Calculated properties

InGaZnO4 in non-crystalline form, reaction Ga-O + H2 → Ga-H + H-O of one molecule with one Ga-O bond, at one 2.01 Å bond picked as typical, with the attacked Ga bonded to 5 O, and the leaving O to 2 Ga and 2 Zn at angles of 89°, 106° and 126° to the bond, with the molecule beside it, before it reacts | r2SCAN+rVV10 (remark: a learned potential made the glass; other bonds change too) | atoms-in-molecules (AIM) charge on the Ga undergoing attack 1.88 e | atoms-in-molecules (AIM) net charge of the leaving oxygen -1.30 e | Bader charge on the attacking H atom of the molecule 0.02 e | transferred-H Bader charge -0.05 e
oxygen vacancy (V_O) close to the interface between amorphous ZrO2 and amorphous SiO2, 0.3 Å from interface 1 in a-ZrO2, coordinated by 1 Si and 1 Zr | TASK (remark: one site in one model; a metastable level in HSE06; a lower structure may be missing; the same calculation in HSE06 missed its lab check) | thermodynamic charge-state transition energy (+2/+1) measured from the valence band top of amorphous ZrO2 4.00 eV
SiCl2 on Ru(0001) with 15.7 preadsorbed Si atoms per nm², slab cell with a surface area of 1.02 nm² | rev-vdW-DF2 (remark: this method missed its lab check on clean surfaces; the layer is metastable) | adsorbate binding energy (negative = attractive) -2.14 eV | E_ads − E_ads(clean surface), positive if weaker 1.22 eV
clean Si(001)-2×1, with its top layer of Ge, reaction GaCl(g) → GaCl* (adsorption of a growth species), 2.36 nm² cell | HSE06-D3(BJ)//r2SCAN+rVV10 (remark: not checked against measurements) | energy of adsorption (negative when energetically favourable) -1.47 eV
aqueous cleavage of the Hf-O bond of Hf(OH)3-OAl(OH)2(H2O) (a cluster model of doped or mixed HfO2) by H3PO4, plus 3 explicit H2O, etchant conc. 1 M, route beginning with attachment of the incoming group to the metal | r2SCAN-D4/SMD//B3LYP-D4 (remark: this method missed its lab check; includes the metal's uptake of water; the metal may hold too few waters; forms with a further bridge, which can be much lower, were left out) | complexation free energy at 25 °C (reactant complex minus separated reactants) -44.8 kJ mol⁻¹ | ΔG of the first intermediate (bond unbroken, new non-aqua ligand on the metal) vs. separated reactants at 25 °C -76.3 kJ mol⁻¹ | ΔG‡(TS2, H transfer) measured from the separated reactants at 25 °C -53.8 kJ mol⁻¹ | second-intermediate free energy referenced to the free reactants (bond not yet broken, entering group other than water bonded to the metal, 25 °C) -121.2 kJ mol⁻¹ | TS3 free energy vs. free reactants (Hf-O bond rupture, 25 °C) -67.9 kJ mol⁻¹ | ΔG(separated reactants → product complex) at 25 °C -74.3 kJ mol⁻¹
one Rh atom adsorbed on clean p(2×2)-reconstructed Si(100) with asymmetric dimers, surface reactions not excluded | rev-vdW-DF2 (remark: the same calculation in r2SCAN+rVV10 missed its lab check; an atom lies within the surface; it reacts with the surface, and a lower structure may well be missing) | binding energy relative to the free atom (positive = bound) 5.58 eV
gaseous HfCl(OH)2⁻, singlet, anion of: chlorodihydroxohafnium | ωB97X-D3(BJ) | d(Hf–Cl) 2.431 Å | distance from central Hf to ligand O 1.979 Å | angle between the Hf–Cl and Hf–O bonds 121 degrees | oxygen–hafnium–oxygen angle 116 degrees
a Si dangling bond (backed by two Si and one O) near the interface of Al2O3 on Si(001), 0.6 Å into the Si from interface 1, the upper (001) face of Si against Al2O3, total charge +1, reaction: Si-H + H in a bond of the channel → bare Si + H2 | r2SCAN (remark: one path at one site in one model; an end point may not be fully relaxed; the same calculation in HSE06 missed its lab check) | energy of the reaction's starting structure, taking an isolated uncharged dangling bond plus free H2 plus a hole at the silicon valence-band top as zero -0.31 eV